r2SCAN shifted to the HSE06 gap predicts that Ho2Ti2O7 (Fd-3m) has a photon energy at which the direct absorption coefficient reaches 10 μm⁻¹ of 4.74 eV, a linear absorption coefficient (direct transitions, 589 nm) of 0.00 per μm and an ideal solar conversion efficiency of a 0.5 micron thick PV cell without phonon-assisted absorption of 0.0 %.
r2SCAN+rVV10 shifted to the HSE06 gap gives BaSn4Te5 (Immm) a refractive index along the a axis at 589 nm of 4.09, a real part of the refractive index for E ∥ b at 589 nm of 3.91 and a refractive index at 589 nm for light polarized along c of 4.62.
r2SCAN+rVV10 predicts that Ba2S6TaY (R-3m, #166) has a mean atomic volume of 26 A^3/atom.
r2SCAN+rVV10 predicts that Tl2UO2Cl4 (C2/m) has a 5f-projected electron count per U site in the occupied bands of 2.7, a uranium 5f band centre (filled states only, valence band top at zero) of -1.99 eV, a 2p-projected electron count per O site in the occupied bands of 4.3, an oxygen 2p band centre (filled states only, valence band top at zero) of -2.86 eV, a 3p-projected electron count per Cl site in the occupied bands of 5.3 and a chlorine 3p band centre (filled states only, valence band top at zero) of -1.56 eV.
DFT (r2SCAN) predicts that AgFeY4 (C2/c, #15) has a total magnetic moment per atom of 0.0 μB per atom.
DFT (r2SCAN) gives Ca4Ge5Si2 (P2/m) an interband ε2 at 3 eV of 12 and an interband ε2 at 5 eV of 7.1.
DFT (r2SCAN) gives InIr2Nb2 (P4/mbm, #127) an absolute value of the nuclear quadrupole coupling constant of indium of 33.7 MHz and a frequency of the uppermost In NQR line of 5.62 MHz.
DFT (r2SCAN) predicts that Cu2InSe2S (Cc) has a Se 4p-band center vs. EF (occupied states) of -3.26 eV, a 3p-projected electron count per S site in the occupied bands of 4.7 and a S 3p-band center vs. EF (occupied states) of -3.87 eV.